VB2C2 (Pbam) | DFT (PBE) | largest local magnetic moment (spin contribution): 0.000 Bohr magnetons
Cu2SnS3 (Cc), -1.6% biaxial strain in the (100) plane | MACE-MPA-0 (machine-learned potential) | energy difference ΔE with respect to the unstrained lattice: 4.057 meV/atom | average of the two in-plane principal stresses (tension taken as positive): -2.023 GPa
TiAl (P-6m2), under biaxial strain of -0.8% in the (11-20) plane | DFT (PBE) | DOS within ~0.2 eV of EF: 1.288 states/eV per atom | average band velocity magnitude at EF: 2.898 10⁵ m/s | energy difference ΔE with respect to the unstrained lattice: 0.725 meV/atom | average of the two in-plane principal stresses (tension taken as positive): -0.759 GPa
BaSrHfTiO6 (Pmmm), under biaxial strain of -1% in the (100) plane | DFT (PBEsol) | effective mass of electrons: 0.61 m₀
TiSnSe4 (P-3m1) | DFT-LDA | formation energy from the elements: -0.7 eV atom⁻¹
CuAu-ordered GaAlN2 | PET-OMAD-S (machine-learned potential) | atomic volume: 11 Å^3/atom
SnGe (P3m1) | AM05 | DOS within ~0.2 eV of EF: 0.086 states/eV per atom
Ta7W (Im-3m), under biaxial strain of +4.5% in the (001) plane | DFT (PBE) | DOS within ~0.2 eV of EF: 1.176 states/eV per atom | energy difference ΔE with respect to the unstrained lattice: 44.45 meV/atom | average of the two in-plane principal stresses (tension taken as positive): 8.561 GPa
WMoS4 (P-6m2), +2.25% biaxial strain in the (0001) plane | PBE+D3(BJ) (remark: without LO-TO splitting) | top zone-centre optical mode: 456 cm⁻¹
Ge5Sn (P2/m), under biaxial strain of +1.2% in the (001) plane | DFT (PBEsol) | DOS within ~0.4 eV of EF: 0.081 states/eV per atom | energy difference ΔE with respect to the unstrained lattice: 2.857 meV/atom | average of the two in-plane principal stresses (tension taken as positive): 1.591 GPa
ZrTiGe2Si2 (C2), under biaxial strain of +1% in the (001) plane | DFT (PBEsol) | DOS within ~0.2 eV of EF: 0.353 states/eV per atom | energy difference ΔE with respect to the unstrained lattice: 2.644 meV/atom | average of the two in-plane principal stresses (tension taken as positive): 2.712 GPa
half-Heusler TiCoSb, under biaxial strain of -1.2% in the (111) plane | DFT (PBE) | atomic volume: 17 Å^3/atom